With MACE-MPA-0 (machine-learned potential), we obtain for a two-dimensional crystal of ZrTaSnSe$_{4}$S$_{2}$ an E$_{f}$ of -0.86 eV atom⁻¹.
With PW91, we obtain for cubic Sn$_{3}$Si$_{5}$ (tin silicide) (P$\bar{4}$3m) (remark: doubtful: it includes the strain energy of another functional's geometry) an E$_{f}$ of 0.15 eV atom⁻¹.
With MACE-MPA-0 (machine-learned potential), we obtain for orthorhombic MoCo$_{2}$B$_{4}$ (molybdenum cobalt boride) (Immm) an E$_{f}$ of -0.41 eV atom⁻¹.
Calculations on orthorhombic tantalum pentoxide (Pmmn) with PBE yield an E$_{f}$ of -2.88 eV atom⁻¹. Experimentally, Ta2O5 (phase not stated) has a formation enthalpy of -2100 kJ/mol (298 K).
With PBEsol, we obtain for tetragonal BaCoNiAs$_{2}$ (barium cobalt nickel arsenide) (I$\bar{4}$m2) an E$_{f}$ of -0.62 eV atom⁻¹.
With PBE+D3(BJ), we obtain for a two-dimensional crystal of monoclinic NbOBrI (C2) (1 ML) an E$_{f}$ of -1.57 eV atom⁻¹.
Calculations on trigonal Mg$_{2}$CdZn$_{3}$Se$_{6}$ (magnesium cadmium zinc selenide) (P31m) with PET-OMat-S (machine-learned potential) yield an E$_{f}$ of -0.86 eV atom⁻¹.
Calculations on orthorhombic LaTi$_{2}$BiO$_{6}$ (lanthanum titanium bismuth oxide) (Pmm2) with MACE-MPA-0 (machine-learned potential) yield an E$_{f}$ of -2.82 eV atom⁻¹.
Calculations on Au2CuSn3 (P-31m) with revPBE+D3(BJ) yield an E$_{f}$ of -0.06 eV atom⁻¹.
Calculations on Ca3NP (Pnma) with rev-vdW-DF2 (remark: doubtful: it includes the strain energy of another functional's geometry) yield an E$_{f}$ of -1.20 eV atom⁻¹.
Calculations on tetragonal SrTiO3 (I4/mcm) with r2SCAN+rVV10 (remark: doubtful: it includes the strain energy of another functional's geometry) yield an E$_{f}$ of -3.55 eV atom⁻¹. In experiments on SrTiO3 (Pm-3m), the formation enthalpy is -1680.7 kJ/mol, or -3.4839 eV/atom (298 K).
With r2SCAN, we obtain for trigonal TiTaNb$_{4}$N$_{6}$ (titanium tantalum niobium nitride) (P3m1) an E$_{f}$ of -1.38 eV atom⁻¹.
With LDA, we obtain for orthorhombic Au$_{2}$SiP$_{2}$ (Cmcm) an E$_{f}$ of 0.12 eV atom⁻¹.
Calculations on orthorhombic GaAl$_{2}$AsSb$_{2}$ (Imm2) with PBE (remark: doubtful: it includes the strain energy of another functional's geometry) yield an E$_{f}$ of -0.23 eV atom⁻¹.
With PBEsol, we obtain for orthorhombic TaW$_{3}$Se$_{8}$ (tantalum tungsten selenide) (Pmm2) (remark: doubtful: it includes the strain energy of another functional's geometry) an E$_{f}$ of -0.64 eV atom⁻¹.
Calculations on WAu3 (Fm-3m) with TPSS yield an E$_{f}$ of 0.54 eV atom⁻¹.
Calculations on monoclinic Be$_{2}$LaScO$_{5}$ (beryllium lanthanum scandium oxide) (Cc) with LDA (remark: doubtful: it includes the strain energy of another functional's geometry) yield an E$_{f}$ of -3.45 eV atom⁻¹.
With LDA, we obtain for 1T-titanium diselenide (P$\bar{3}$m1) an E$_{f}$ of -1.16 eV atom⁻¹.
Calculations on monoclinic Sc$_{2}$Sb$_{2}$S$_{3}$Te$_{3}$ (Cm) with PET-OMAD-S (machine-learned potential) (remark: doubtful: it includes the strain energy of another functional's geometry) yield an E$_{f}$ of -0.77 eV atom⁻¹.
Calculations on a two-dimensional crystal of monoclinic In$_{2}$TeSe (Cm) (1 ML) with r2SCAN+D3(BJ) yield an E$_{f}$ of -0.49 eV atom⁻¹.
With optB88-vdW, we obtain for In3GaTeSe3 (Cm) (remark: doubtful: it includes the strain energy of another functional's geometry) an E$_{f}$ of -0.45 eV atom⁻¹.
Calculations on rhombohedral ScAl$_{3}$O$_{6}$ (scandium aluminum oxide) (R3) with MACE-MPA-0+D3(BJ) (machine-learned potential) yield an E$_{f}$ of -3.34 eV atom⁻¹.
With r2SCAN+D3(BJ), we obtain for In5AlAs2Sb4 (Pm) (remark: doubtful: it includes the strain energy of another functional's geometry) an E$_{f}$ of -0.25 eV atom⁻¹.
With WC, we obtain for tetragonal Cd$_{3}$Hg$_{2}$SeTe$_{4}$ (I$\bar{4}$m2) (remark: doubtful: it includes the strain energy of another functional's geometry) an E$_{f}$ of -0.27 eV atom⁻¹.
Calculations on monoclinic BiSbSeTe$_{2}$ (Cm) with PBE (remark: doubtful: it includes the strain energy of another functional's geometry) yield an E$_{f}$ of -0.22 eV atom⁻¹.
With PBE, we obtain for hexagonal HfZrN$_{2}$ (hafnium zirconium nitride) (P$\bar{6}$m2) (remark: doubtful: it includes the strain energy of another functional's geometry) an E$_{f}$ of -1.71 eV atom⁻¹.
Calculations on CuPt-ordered InAlP$_{2}$ (R3m) with PBEsol yield an E$_{f}$ of -0.37 eV atom⁻¹.
With optB86b-vdW, we obtain for orthorhombic W$_{2}$Si$_{3}$Ge (Amm2) (remark: doubtful: it includes the strain energy of another functional's geometry) an E$_{f}$ of -0.20 eV atom⁻¹.
With LDA, we obtain for a two-dimensional crystal of rhombohedral In$_{2}$SeS (R3m) (1 ML) (remark: doubtful: it includes the strain energy of another functional's geometry) an E$_{f}$ of -0.52 eV atom⁻¹.
Calculations on SnGe3 (P3m1) with r2SCAN yield an E$_{f}$ of 0.06 eV atom⁻¹.
With LDA, we obtain for a two-dimensional crystal of monoclinic HfVS$_{4}$ (hafnium vanadium sulfide) (P2/m) (1 ML) (remark: doubtful: it includes the strain energy of another functional's geometry) an E$_{f}$ of -1.21 eV atom⁻¹.
With PBEsol, we obtain for triclinic PdPt$_{3}$Al$_{3}$Ge (palladium platinum aluminum germanide) (P1) an E$_{f}$ of -0.86 eV atom⁻¹.